DFT results

rhombohedral Na₃AcS₃ (R3̄)
functional: r²SCAN+rVV10 shifted to the HSE06 gap
absorption threshold for vertical transitions at α = 1 μm⁻¹: 4.07 eV
computed energy difference ΔE (absorption onset minus band gap): 0.07 eV
absorption threshold for vertical transitions at α = 10 μm⁻¹: 4.47 eV
direct absorption coefficient at 589 nm: 0.00 per μm
ideal PCE at 0.5 μm absorber thickness (direct transitions only): 0.0 %

orthorhombic YB₃O₆ (Ibam)
functional: r²SCAN shifted to the HSE06 gap
absorption threshold for vertical transitions at α = 1 μm⁻¹: 7.64 eV
computed energy difference ΔE (absorption onset minus band gap): 0.71 eV
absorption threshold for vertical transitions at α = 10 μm⁻¹: 7.90 eV
direct absorption coefficient at 589 nm: 0.00 per μm
ideal PCE at 0.5 μm absorber thickness (direct transitions only): 0.0 %

Na2MgMn2O6 (R-3)
functional: r²SCAN+U shifted to the HSE06 gap
absorption threshold for vertical transitions at α = 1 μm⁻¹: 4.04 eV
computed energy difference ΔE (absorption onset minus band gap): 0.19 eV
absorption threshold for vertical transitions at α = 10 μm⁻¹: 4.06 eV
direct absorption coefficient at 589 nm: 0.00 per μm
ideal PCE at 0.5 μm absorber thickness (direct transitions only): 0.0 %

monoclinic K₃TlLa₂O₆ (C2/m)
functional: r²SCAN shifted to the HSE06 gap
absorption threshold for vertical transitions at α = 1 μm⁻¹: 3.62 eV
computed energy difference ΔE (absorption onset minus band gap): 0.39 eV
absorption threshold for vertical transitions at α = 10 μm⁻¹: 3.87 eV
direct absorption coefficient at 589 nm: 0.00 per μm
ideal PCE at 0.5 μm absorber thickness (direct transitions only): 0.8 %